DFT results

Q: What does harmonic transition-state theory on rev-vdW-DF2 give for the reaction CCHCHCHCCC* → CCCHCHCCC* + H* on Mo(110) (remark: this method missed its lab check on barriers; the barrier may be far too high, as the path may not begin at the reactant's lowest pose)?
A: The 200 °C forward rate constant, log10(k/s⁻¹) is 8.5, the 300 °C forward rate constant, log10(k/s⁻¹) is 9.3, the 400 °C forward rate constant, log10(k/s⁻¹) is 9.8 and the log₁₀(k_−1/s⁻¹), reverse step, per site with θ = 1 for each reacting adsorbate, T = 300 °C is 3.9.

Q: What does harmonic transition-state theory on rev-vdW-DF2 give for the reaction RuCl4* + B* → RuCl3* + BCl* on the Ru(0001) surface (remark: this method missed its lab check on barriers; the saddle is only one stage's, and another may be higher; DFT didn't follow the whole path)?
A: The base-10 logarithm of the per-site forward rate constant in s⁻¹ at 200 °C and unit coverages is 5.9, the base-10 logarithm of the per-site forward rate constant in s⁻¹ at 300 °C and unit coverages is 7.1, the base-10 logarithm of the per-site forward rate constant in s⁻¹ at 400 °C and unit coverages is 7.9 and the log₁₀(k_−1/s⁻¹), reverse step, per site with θ = 1 for each reacting adsorbate, T = 300 °C is 7.6.